DFT results

Compound & Space group & System & Method & Remark & Result \\
\hline
Na$_{2}$SnZrS$_{4}$ & P2/m, No. 10 & constrained to the Na$_{2}$SnZrSe$_{4}$ lattice & DFT (r2SCAN) & - & average nearest-neighbor distance ⟨d$_{NN}$⟩ 2.771 angstrom; mean S-site bond distance (CN = 6) 2.935 angstrom \\
PTaO$_{4}$ & Cm, No. 8 & - & DFT (PBEsol) & - & m$_{h}$* (harmonic average over directions) 1.677 m_e \\
Zr$_{3}$CoNi$_{2}$Zn$_{3}$ & P$\bar{6}$2m, No. 189 & - & DFT (PBEsol) & - & E$_{form}$ -0.4 eV/atom \\
orthorhombic ruthenium diboride & - & - & DFT (r2SCAN) & - & distance from ruthenium to the furthest atom in its first coordination sphere 2.273 angstrom \\
AgMgAsS$_{4}$ & I$\bar{4}$, No. 82 & - & MACE-MPA-0 (machine-learned potential) & - & Hill-averaged shear modulus G$_{H}$ 12.67 GPa; E$_{VRH}$ 32.29 GPa; elastic modulus C$_{11}$ 45.42 GPa; elastic modulus C$_{12}$ 22.08 GPa; elastic modulus C$_{13}$ 17.41 GPa; elastic modulus C$_{33}$ 24.20 GPa \\
tetragonal potassium azide & - & -1% [100] uniaxial strain & DFT-LDA & - & elastic strain energy 0.237 meV per atom; axial stress under uniaxial loading (tensile positive) -0.515 GPa \\
VRh2Pt & Ama2 & - & DFT (r2SCAN) & - & E$_{form}$ -0.5 eV/atom \\
BaMgOS & P6$_{3}$mc, No. 186 & - & DFT (r2SCAN) & - & E$_{form}$ -2.4 eV/atom \\
InGaY$_{4}$N$_{6}$ & Cm, No. 8 & - & vdW-DF-cx & doubtful: it includes the strain energy of another functional's geometry & E$_{form}$ -1.4 eV/atom \\
BeMg$_{2}$ZnS$_{4}$ & P$\bar{4}$2m, No. 111 & - & DFT-LDA & - & cell volume per atom 19 Å^3/atom \\
Rb$_{2}$Ba$_{2}$BiSb & P$\bar{4}$m2, No. 115 & - & DFT (PBEsol) & - & Hill-averaged shear modulus G$_{H}$ 7.92 GPa; E$_{VRH}$ 20.82 GPa; elastic modulus C$_{11}$ 28.71 GPa; elastic modulus C$_{12}$ 15.59 GPa; elastic modulus C$_{13}$ 11.66 GPa \\
Ba$_{4}$Ga$_{3}$Si$_{5}$ & P3m1, No. 156 & - & DFT (r2SCAN) & - & density 4.730 g/cm^3; average nearest-neighbor distance ⟨d$_{NN}$⟩ 2.752 angstrom; cell length a 8.393 angstrom; unit-cell parameter c 5.173 angstrom; average nearest-neighbor distance around Si (CN = 3) 2.427 angstrom; average nearest-neighbor distance around Ga (CN = 3) 2.435 angstrom \\
Ga$_{4}$Al$_{2}$N$_{4}$SbP & Cm, No. 8 & (100) biaxial strain, ε = +1.5% & r2SCAN+SOC & - & cell volume per atom 15 Å^3/atom \\
Sn$_{5}$S$_{2}$Se$_{2}$Te & R3m, No. 160 & constrained to the Pb$_{5}$S$_{2}$Se$_{2}$Te lattice & hybrid DFT (HSE06) & - & calculated electronic band gap 0.5 eV \\
AgGaGeSe$_{4}$ & I$\bar{4}$, No. 82 & - & vdW-DF-C09 & - & m$_{h}$* (harmonic average over directions) 0.230 m_e \\
Al$_{3}$Ga$_{2}$P$_{3}$Se$_{3}$ & Pmm2, No. 25 & - & DFT (r2SCAN) & - & cell volume per atom 22 Å^3/atom \\
Hf3Pd3Cu2AuIn3 & Imm2 & - & hybrid DFT (HSE06) & - & cell volume per atom 17 Å^3/atom \\
Al$_{2}$BAs$_{3}$ & P3m1, No. 156 & +1% [0001] uniaxial strain & DFT-LDA & - & calculated min. direct gap 0.496 eV \\
Cs2LiSb & F-43m & - & TASK & - & m$_{e}$* 0.24 m_e \\
Rb$_{2}$CsNbS$_{4}$ & I$\bar{4}$2m, No. 121 & - & SevenNet-0 (machine-learned potential) & doubtful: it relaxed to a cell whose proportions differ from the given one's by over 8% & elastic modulus C$_{44}$ 6.13 GPa; ν$_{H}$ 0.346; v$_{L}$ (polycrystal) 2.692 km/s; shear sound speed (polycrystalline) 1.306 km/s; Debye temperature from elastic constants 124.5 K \\
zinc metastannate & Amm2, No. 38 & constrained to the ZnGeO$_{3}$ lattice & DFT (PBEsol) & - & wavenumber of the lowest-lying optical phonon at the Brillouin zone centre (negative if imaginary) -161.0 cm^-1 \\
aluminum phosphate & P2$_{1}$, No. 4 & (001) biaxial strain, ε = -1.2% & HISS & - & wavenumber of the lowest-lying optical phonon at the Brillouin zone centre (negative if imaginary) 42.48 cm^-1 \\
GaAl$_{3}$InBAs$_{6}$ & Cm, No. 8 & - & r2SCANh+SOC & - & cell volume per atom 22 Å^3/atom \\
PbHg2ZnS4 & I-42m & on the lattice of CdHg2ZnS4 & r2SCAN+rVV10+SOC & - & calculated min. direct gap 1.808 eV \\